Calculated properties

formula, space group, system, functional, remark, result
Ti3O, P-31c, -, r2SCAN+rVV10//rev-vdW-DF2, not checked against measurements, harmonic free energy of formation at 200 °C (from solid Ti and O2 gas at 1 bar) -1.437 eV/atom; harmonic free energy of formation at 300 °C (from solid Ti and O2 gas at 1 bar) -1.409 eV/atom; harmonic free energy of formation at 400 °C (from solid Ti and O2 gas at 1 bar) -1.381 eV/atom
tetragonal P42/nmc HfO2 co-doped with Ta on 12.5% of cation sites and N on 6.25% of anion sites, -, "unstressed, disorder represented by a single Hf28Ta4O60N4 quasirandom cell", hybrid DFT (HSE06), "not checked against measurements; the tetragonal cell is distorted, and is tetragonal only on average", shortest edge of the pseudocubic cell 5.076 Å; middle edge of the pseudocubic cell 5.079 Å; longest edge of the pseudocubic cell 5.229 Å
"clean GaN(10-10), with one In atom in the nearest like top site that isn't bonded to the site", -, "reaction Ga(CH3)3(g) → Ga(CH3)2* + CH3* (dissociative adsorption; Ga(CH3)2 goes to the N atom and CH3 to the Ga atom) at two bonded surface atoms (bare Ga and bare N), 1.32 nm² cell", r2SCAN+rVV10, this method missed its lab check on barriers, activation barrier (from the adsorbed state) 0.06 eV; transition-state energy (relative to the separated reactants) -1.68 eV; reverse barrier 0.85 eV
ML PtSe2 atop polar ML CuInP2Se6, -, "√3×√3 on 1×1 cells, rotated by 30°, the polar layer strained to fit, as the polar layer's dipole switches from away from PtSe2 to toward it", r2SCAN+rVV10, not checked against measurements, change in energy -1.05 meV/Å²; change in the electrostatic potential step (vacuum above minus below) 0.677 V; change in the valence band offset (PtSe2's edge minus the polar layer's) -0.289 eV; change in the conduction band offset (PtSe2's edge minus the polar layer's) -0.364 eV; change in the mean electrostatic potential at PtSe2's atoms relative to the polar layer's 0.308 V